Calculated properties

## wurtzite InP (space group P63mc)
GFN1-xTB (tight binding) results
speed of sound (shear waves, polycrystal): 2.382 km/s
Debye temperature from elastic constants: 266.1 K
observed: InP (cubic, F-43m): Debye temperature = 420 K (300 K); InP (zincblende, F-43m): transverse speed of sound = 3.1 km/s (300 K)

## HfGeSi₂O₈ (space group #71)
LAK results
speed of sound (shear waves, polycrystal): 4.759 km/s
Debye temperature from elastic constants: 744.9 K